Q: What does rev-vdW-DF2 give for a neutral vacant Te site (Va(Te)) (next to 3 W) in ordered Mo₀.₅W₀.₅Te₂ (P6̄m2, hexagonal) (24-atom cell)?
A: The average nearest-neighbor outward relaxation at the defect site is -0.191 angstrom and the maximum atomic displacement in the host lattice is 0.237 angstrom.

Q: What does PBE+D3(BJ) give for Sr2CuO4 (I4/mmm)?
A: The mean atomic volume is 13 Å³ per atom.

Task: estimate the GGA-PBEsol result for Al₃AsSb₂ (010) (Imm2, orthorhombic) (6.4 Å film).
Answer: γ_surf 0.7 J m⁻²

Q: What does GGA-PBEsol give for the (10-10) surface of TiPdGe (P-62m) (9.6 Å film)?
A: The workfunction is 4.3 eV.

Q: What does r2SCAN+D3(BJ) give for Sb substituting for Te in ZrPtSe3Te (P3m1) (1 in 4)?
A: The near-Fermi-level density of states (DOS, window half-width ≈ 0.4 eV) is 0.330 states/eV per atom.

Task: estimate the r²SCAN result for C-site B (B(C)) (site 2 of 3) in Mo₆C₅ (C2/m, monoclinic) (1 in 15).
Answer: energy of substitution -0.6 eV

Q: What does GGA-PBE give for N-site Ge (Ge(N)) in In₄NPAs₂ (P1, triclinic) (1 in 4)?
A: The a-axis lattice constant is 4.160 angstrom, the unit-cell parameter b is 7.233 angstrom, the length of lattice vector c is 7.273 angstrom, the average distance from the dopant site to its 4 nearest neighbors is 2.656 angstrom and the per-atom volume change ΔV/V0 is 3.494 %.

Task: estimate the GGA-PBEsol result for the (110) surface of Fe2RhCo (Fm-3m) (4.1 Å film).
Answer: net spin moment 2.2 μ_B/atom

Q: What does GGA-PBE give for a neutral vacant Ge site (Va(Ge)) (site 1 of 5) in ordered Si₀.₅Ge₀.₅ (Cm, monoclinic) (30-atom cell)?
A: The average nearest-neighbor outward relaxation at the defect site is -0.270 angstrom and the maximum atomic displacement in the host lattice is 0.408 angstrom.

Task: estimate the GGA-PBEsol result for Zr2PtNi (Amm2).
Answer: heat of formation -0.8 eV per atom

Q: What does GGA-PBEsol give for a neutral Te-on-Se antisite (Te(Se)) (site 1 of 2) in a sheet of MoSeTe (36-atom cell) (remark: doubtful)?
A: The conduction band minimum below the vacuum level is 4.8 eV.

Q: What does GGA-PBE give for Zn substituting for Co in Co4AlSiO8 (I-4m2) (1 in 8)?
A: The near-Fermi-level density of states (DOS, window half-width ≈ 0.4 eV) is 0.508 states/eV per atom, the spin polarization ratio near the Fermi energy is -83.37 %, the net μ_spin per cell is 23 μ_B and the largest atomic spin magnetic moment is 2.631 μ_B.

Q: What does PET-MAD-S 1.6 (machine-learned potential) give for Cu₂ZrHfSi₄ (P4mm, tetragonal)?
A: The mean atomic volume is 15 Å³ per atom.

Q: What does r²SCAN give for the (11-20) surface of NaMoO2 (R-3m) (5.6 Å film)?
A: The mean nearest-neighbour (NN) spacing is 2.047 angstrom, the separation of the film's two opposite outermost atomic planes is 4.963 angstrom and the shortest interatomic distance is 1.953 angstrom.

Task: estimate the GGA-PBE result for TiGeO₄ (010) (Cmmm, orthorhombic) (6.5 Å film).
Answer: calculated Eg 1.8 eV

Task: estimate the r²SCAN result for TaScO₄ (100) (I4̄m2, tetragonal) (7.8 Å film).
Answer: mean nearest-neighbour (NN) spacing 1.943 angstrom, separation of the film's two opposite outermost atomic planes 6.683 angstrom and shortest interatomic distance 1.814 angstrom